Computed values

r2SCAN predicts that a (001) slab of ThRhCd2 intermetallic in No. 63 has an E_vac − EF of 3.5 eV.